Calculated properties

gas-phase reaction BCl2(NC4H8) → BCl2 + NC4H8, NC4H8: pyrrolidino; PBE0-D3(BJ); length of the B-N bond to the dissociating ligand before dissociation: 1.381 Å; summed Wiberg-Mayer bond order to the departing ligand: 1.33; relaxed force constant of the dissociating bond: 692 N/m; Bader fragment charge of the leaving ligand before dissociation: -0.67 e; electronic bond dissociation energy without fragment relaxation: 541 kJ/mol